Calculations on U₃Ni₃Sn₄ (space group I4̄3d) with r²SCAN yield a net magnetization of 0.0 μB/atom. Calculations on ZnCN₂ (space group I4̄2d) with r²SCAN yield a r2SCAN high-frequency relative permittivity of 3.47.